{"formula": "TiGe2O6", "sg": "C222", "xc": "DFT (PBEsol)", "remark": "doubtful", "orientationally averaged effective hole mass (harmonic average) [m₀]": 3.444}
{"formula": "Cd2TiSnO6", "sg": "R3", "xc": "DFT (LDA)", "orientationally averaged effective hole mass (harmonic average) [m₀]": 1.219, "mixing enthalpy with respect to R-3 CdSnO3 and R-3 CdTiO3 [meV/atom]": 27.60}
{"formula": "ordered Ge0.5Si0.5O2", "sg": "F222", "xc": "DFT (PBE)", "remark": "doubtful", "orientationally averaged effective hole mass (harmonic average) [m₀]": 2.527}
{"formula": "tin dioxide", "sg": "P63mc", "case": "2D sheet, layer count 3", "xc": "rev-vdW-DF2", "remark": "doubtful", "orientationally averaged effective hole mass (harmonic average) [m₀]": 6.617}